DFT results

compound; space group; system; functional; atomic volume [A^3/atom]
SrCaRu2O6; No. 44; +2% [100] uniaxial strain; SevenNet-l3i5 (machine-learned potential); 12.3